Compound, Space group, Method, Theoretical energy gap [eV], lab value
Ag3F2, R-3, HSE06, 2.2, -
BiScS2I2, #11, HSE06, 2.6, -
LiMgAlF6, #149, DD-r2SCANH, 14.5, -
FeTiI4, #164, r2SCAN+U, 1.3, -
Mg2P2O7·3H2O, P1, DD-r2SCANH, 9.9, -
La2CoTiO6, P21/c, r2SCAN+U, 3.0, -
RbMoF3, #139, PBE, 0.0, -
Ni2MnS2, #164, r2SCAN+rVV10, 0.0, -
ilmenite-type MgSiO3, -, r2SCAN0, 9.8, "MgSiO3 (enstatite, Pbca): band gap 8.8 eV (300 K, normal-incidence specular reflectance)"
SrMnBiF, P4/nmm, r2SCAN, 0.9, -
LaBe2H7, #12, HSE06, 3.4, -
CaPb, #221, PBE, 0.0, -
BaSO3, P21/m, PBE0, 6.6, -
Rb3U2Cl9, #167, r2SCAN+rVV10, 1.6, -
BeGeAs2, I-42d, r2SCAN+rVV10, 0.9, -
GeF4, I-43m, HSE06, 8.0, -